First-principles data

When Cr4CuGaTe8 [F-43m] is calculated with r2SCAN+rVV10, the copper 3d density of states at the Fermi energy per eV per copper atom is 0.053, the gallium 4s density of states at the Fermi energy per eV per gallium atom is 0.044, the gallium 4p density of states at the Fermi energy per eV per gallium atom is 0.021, the chromium 3d density of states at the Fermi energy per eV per chromium atom is 0.037, the tellurium 5s density of states at the Fermi energy per eV per tellurium atom is 0.002 and the tellurium 5p density of states at the Fermi energy per eV per tellurium atom is 0.10.
We ran r²SCAN on Fe3Ir [R-3m] and found that its iron 3d density of states at the Fermi energy per eV per iron atom is 0.31 and its iridium 5d density of states at the Fermi energy per eV per iridium atom is 0.37.